Task: estimate the DD-r²SCAN result for a Si substitutional on Al (SiAl) in α-aluminum(III) oxide (μ_tot(q = +1) = 0 μB, μ_tot(q = 0) = 1 μB) (remark: one charge is never the lowest (negative U)).
Answer: mass-weighted lattice relaxation ΔQ between the +1 and 0 charge states 3.30 amu^½ Å and largest atomic displacement between the +1 and 0 charge states 0.37 Å

Task: estimate the PBEsol ΔSCF on r²SCAN+rVV10 geometries result for a surface N atom (bonded to H and 3 Ga; level with the adsorbate-free surface's top heavy atom) beside the adsorbed product of the step H2 → H* + H* (H2 dissociates at a bond to H) on clean GaN(10-10) (adsorbate coverage of 1.01 per nm²) (remark: its lab check passed, but had no case like this; the product may have lower forms).
Answer: binding energy Eb of the nitrogen 1s level with respect to the vacuum level of the surface without adsorbates (calibrated to one measured line) 402.86 eV and ΔBE(N 1s) vs. the substrate peak 0.78 eV